Calculated properties

SnAgBaNaSe$_{4}$ [I$\bar{4}$] was studied in HSE, where its calculated band-gap energy equals 1.7 eV.

Within BEEF-vdW, a (010) slab of SnPb$_{4}$Se$_{4}$Te [Cm] (slab thickness = 8.7 Å) is found to have a valence band maximum below the vacuum level of 4.7 eV.

The (100) surface of Ca8Ga2Si [C2/m] (8.5 Å film) was studied in r²SCAN, where its surface energy per unit area equals 0.7 J m-2.

Neutral Cu$_\text{i}$ in MnHf$_{2}$Ba$_{3}$O$_{9}$ [P$\bar{3}$m1] (30-atom supercell) was studied in r²SCAN, where its M$_{tot}$ per cell equals 7 Bohr magnetons and its maximum local spin moment equals 3.632 Bohr magnetons.